Computed values

- intermetallic Ni5Sn (Cmmm), (100) surface, 3.7-Å-thick slab: PBEsol (remark: doubtful) magnetic moment 0.36 μB/atom
- intermetallic Co2Zn2Ga (P4/mbm): HISS density of states within about 0.2 eV of the Fermi level 0.213 states/eV per atom
- La3O8 (lanthanum oxide) (P-31m): HSE06 (remark: doubtful: it includes the strain energy of another functional's geometry) formation energy -1.01 eV/atom
- intermetallic BaCu2Ga5 (C2/m): HSE06 calculated band gap 0.00 eV
- rhombohedral graphite (carbon) (R-3m), Cl_{C} center, doped with 3.12% chlorine: r2SCAN+rVV10 (remark: doubtful: the cell's symmetry or starting geometry may have kept it from a lower structure) lattice constant a 2.473 Å, lattice constant c 10.22 Å, mean distance from the doped site to its 3 nearest neighbours 1.780 Å, change in volume per atom 3.111 %
- La3TaO7 (lanthanum tantalum oxide) (P-1): r2SCAN calculated widest gap near the Fermi level 4.110 eV, calculated gap between filled and empty levels 4.110 eV [observed: La3TaO7 (orthorhombic weberite, Cmcm): band gap = 4.6 eV]
- Na3Cu2SbO6 (C2/m), Ga substituting for Cu, 1 in 6: r2SCAN (remark: not the ground state) lattice constant a 5.620 Å, lattice constant b 8.949 Å, lattice constant c 5.792 Å, mean distance from the doped site to its 4 nearest neighbours 1.992 Å, change in volume per atom -0.535 %
- Ag2GePdSi2Y3 (Amm2): PET-OMat-S (machine-learned potential) transverse speed of sound in a polycrystal 2.646 km/s, elastic Debye temperature 323.2 K
- copper metasilicate (Pmma), vanadium on the copper site, doped with 25% vanadium: r2SCAN+D3(BJ) (remark: not the ground state; doubtful) net spin moment of the cell 4 μB, largest spin moment on one atom 1.619 μB
- silver aluminium telluride (Pmn21), (010) surface, 8.8-Å-thick slab: HSE06 ionization potential 5.28 eV
- Ag2NaPS4 (I-42m), As_{P} center, on 1 of 4 sublattice sites: PET-MAD-S 1.6+D3(BJ) (machine-learned potential) substitution energy 1.06 eV
- SbScSe2Te, S_{Te} center (next to 3 Sb) in a sheet, on 1 of 6 sublattice sites: r2SCAN (remark: doubtful) electron affinity 3.98 eV
- KBOC (R3m), Cs_{K} center, on 1 of 9 sublattice sites: HSE06 calculated widest gap near the Fermi level 6.873 eV, calculated gap between filled and empty levels 6.873 eV
- NaAuO2 (Cmcm), Ni substituting for Au, 1 in 8: r2SCAN lattice constant a 3.545 Å, lattice constant b 11.20 Å, lattice constant c 5.816 Å, mean distance from the doped site to its 4 nearest neighbours 1.826 Å, change in volume per atom -1.631 %
- intermetallic ZrIn2Al (I4/mmm), Ga_{Al} center, on 1 of 9 sublattice sites: PBEsol density of states within about 0.4 eV of the Fermi level 0.348 states/eV per atom
- intermetallic Hf6FeNi (I4/mmm), (100) surface, 8.9-Å-thick slab: HSE06 (remark: doubtful: it includes the strain energy of another functional's geometry) surface energy 1.78 J/m2
- K2AlF6 (potassium aluminum fluoride), (10-10) surface slab, roughly 10 angstroms thick, using the ordered phase's crystallographic axes: TM density of states within about 0.2 eV of the Fermi level 1.479 states/eV per atom
- LaZnGe2 (Cmcm): HSE06 (remark: doubtful: it includes the strain energy of another functional's geometry) formation energy -0.58 eV/atom
- Bi3Br2NaO4 (Amm2), (110) surface, 7.8-Å-thick slab: r2SCAN+D4 calculated smallest direct gap 2.884 eV
- MgCoO3 (magnesium cobalt oxide) (R-3), (0001) surface, 18.0-Å-thick slab: HSE03 ionization potential 8.86 eV
- CaHf4S8 (calcium hafnium sulfide) (R-3m), neutral Va_{Hf} center (site 1 of 2), 26-atom host supercell, chemical potentials taken from the elemental phases: SevenNet-l3i5 (machine-learned potential) formation energy 4.49 eV
- Ge9Ru6SiY4 (P1), pair in the far arrangement: HSE06 calculated gap between filled and empty levels 0.000 eV
- aluminum monoxycarbide (P-4m2), Si_{C} center, on 1 of 8 sublattice sites: HSE06 calculated widest gap near the Fermi level 1.024 eV, calculated gap between filled and empty levels 1.024 eV
- Ti2Ru4PtAl3 (R3m), (11-20) surface, 8.5 Å film: PBEsol work function 4.76 eV